{"compound": "KCuSe", "space_group": "P6₃/mmc, no. 194", "system": "(112̄4) slab", "method": "r²SCAN", "surface energy γ [J/m^2]": 0.35}
{"compound": "cubic BaSnO₃", "space_group": "Pm3̄m, no. 221", "system": "O vacancy defect", "method": "r2SCAN, against HSE06's band edges", "donor ionization energy [eV]": 0.04, "trap depth of the deepest defect level, relative to the nearest band edge [eV]": 0.19}
{"compound": "ZrTa2C2", "space_group": "Immm", "method": "RPBE", "RPBE adsorption energy of H [eV]": -0.79, "RPBE adsorption energy of N [eV]": -2.96, "DFT-RPBE ΔΔE_ads(H − N) [eV]": 2.174}
{"compound": "Pd₅InAs", "space_group": "P4/mmm, no. 123", "system": "(001) slab", "method": "r²SCAN", "remark": "on (001), nearest to Pd", "r2SCAN H₂S* dissociation barrier [eV]": 0.14, "r2SCAN transition-state energy for H₂S dissociation [eV]": -0.37, "adsorption energy ΔE_ads of H₂S dissociated into neighboring fragments, calculated with r2SCAN [eV]": -0.77}